Computed values

[optB88-vdW//rev-vdW-DF2] Al(CH3)3Cl adsorbed on Rh(111) (remark: the same calculation in rev-vdW-DF2 missed its lab check; a pose with a barely broken bond is lower; some starts fell apart, so it may be short-lived): formation energy (reference phases: Al(s), CH₄(g), HCl(g), H₂(g)) = -0.52 eV
[ωB97M-V//ωB97X-D3(BJ)] gas-phase dissociation ZrMeF3⁺ → ZrMeF2⁺ + F (remark: not checked against measurements): dissociation energy D_0 = 4.34 eV
[DD-PBE0] F interstitial in amorphous In-Zn-O (In:Zn = 1:1), site where it relaxes to a fluoride ion in charge state -1, F coordinated to two In atoms at 2.14 and 2.29 Å, EF at the CBM, relative to ½F₂ (remark: a learned potential made the glass; not checked against measurements; one site in one model): energy required to form the defect in charge state -1 = -3.34 eV
[ωB97M-V/SMD//B3LYP-D4] the first intermediate in the aqueous cleavage of the Si-N bond of Si(NH2)2F-NHSiH3 (a cluster model of silicon nitride) by H3PO4, no further explicit waters, etchant at 1 mol/L, associative path; at this point: adduct: WBI of the Si–N bond to the leaving group = 0.82, IAO charge on the central Si atom = 1.80 e, partial charge on the leaving nitrogen from intrinsic atomic orbital analysis = -1.17 e, Wiberg bond order of the new Si–O bond = 0.58
[GGA-PBEsol] anatase TiO2 with 2 Y for Ti and 2 F for O in 8 formula units, lowest arrangement found, stress-free, space group P-1, the ideal anatase cell's axes a ≤ b (remark: the same calculation in r2SCAN+rVV10 missed its lab check; the anatase cell is partly reconstructed): frequency of the soft mode polarized along a = 92 cm^-1, soft-mode frequency (E ∥ b) = 82 cm^-1, frequency of the c-polarised soft phonon = 142 cm^-1, soft-mode fraction of the ionic dielectric constant along a = 0.25, fractional soft-mode contribution to ε_ion along b = 0.35, relative contribution of the soft mode to the lattice dielectric constant along c = 0.13
[transition-state theory on RPBE//r²SCAN+rVV10] clean Si(001)-(2×1) surface, reaction SiH2Cl2(g) → SiHCl2* + H* (dissociative adsorption) at facing atoms of two dimer rows (bare Si and bare Si), slab model with a 2.36 nm² lateral cell (remark: r2SCAN+rVV10 missed its lab check on barriers; a state with two lone dangling bonds may have a lower, spin-polarized form): common logarithm of the barrier-crossing frequency per free site, in s⁻¹, from the gas at 1 Torr and 400 °C = -4.0, common logarithm of the barrier-crossing frequency per free site, in s⁻¹, from the gas at 1 Torr and 600 °C = -2.8, common logarithm of the barrier-crossing frequency per free site, in s⁻¹, from the gas at 1 Torr and 800 °C = -2.0, common logarithm of the barrier-crossing frequency per free site, in s⁻¹, from the gas at 1 Torr and 1000 °C = -1.4
[HSE06 on r²SCAN geometries] InGaZnO₄ in a low-density amorphous state at 4.75 g/cm³, In atom (bonded to 4 O; to 5 O without the defect; 2.32 Å from the defect) at an O vacancy (charge +2; the missing O was bonded to 1 In, 1 Ga and 1 Zn; nearest metals In at 2.3 Å, Zn at 2.4 Å, Ga at 2.7 Å, Zn at 2.9 Å and Zn at 3.5 Å) (remark: such values missed their lab check, which had only other elements; a learned potential made the glass; includes a lasting rearrangement of the glass): ¹¹⁵In quadrupolar coupling constant C_Q = 641 MHz
[r²SCAN ΔSCF on r²SCAN+rVV10 geometries] clean W(110), C atom (bonded to 3 H and C) of intact adsorbed BuOH, coverage 0.88 × 10¹⁴ cm⁻² (remark: its lab check passed, but had no case like this; the hole is probably overscreened in this small cell): C 1s core-level binding energy relative to EF (calibrated against one experimental peak) = 284.78 eV